Computed values

With LAK on r2SCAN geometries, we obtain for an In atom (bonded to 5 O; to 6 O without the defect; 2.14 Å from the defect) at an O vacancy (charge 0; the missing O was bonded to 3 In; nearest metals In at 1.9 Å, In at 2.0 Å, In at 2.1 Å, Zn at 2.9 Å and Ga at 3.4 Å) in amorphous InGaZnO$_4$ generated with a cooling rate of 3 K/ps (remark: such values missed their lab check, which had only other elements; a learned potential made the glass) a quadrupole coupling C_Q of ¹¹⁵In of -201 MHz.